{"compound": "intermetallic ZrPd2In", "system": "(110) thin film, ~7 Å thick", "method": "TASK", "work function [eV]": 3.81}
{"compound": "intermetallic ScHfIrPd(110) surface", "space_group": "F-43m", "system": "d_slab = 6.9 Å", "method": "vdW-DF-C09", "work function [eV]": 3.65}
{"compound": "PdNiSn2", "space_group": "P-3m1", "system": "(10-10) surface, 3.5 Å film", "method": "HSE06 hybrid DFT", "work function [eV]": 4.39}
{"compound": "intermetallic Zr5NiZn4(110) surface", "space_group": "P4/mmm", "system": "d_slab = 9.2 Å", "method": "HSE06 hybrid DFT", "work function [eV]": 4.09}